SiHCl3* dissociation into SiHCl2* and Cl* on Si-terminated NbSi2(10-12) with 16.9 preadsorbed Nb atoms per nm², simulation cell of 1.53 nm² in the surface plane; r²SCAN+rVV10//rev-vdW-DF2 (remark: the same calculation in rev-vdW-DF2 missed its lab check on clean surfaces' barriers; the surface itself rearranges; counts from the reactant's rearranged layer; the layer is metastable; the path may rise further; only an estimate, as no saddle converged; a reactant or product has no intact minimum); energy of the transition state relative to the gas-phase reactant -0.85 eV
cubic Sc2O3, W_Sc, substitutional site 8a, coordination number 6 with O ligands, mean bond length at the site 2.12 Å; r2SCAN meta-GGA; Bader charge of the W atom (defect charge -2) 1.30 e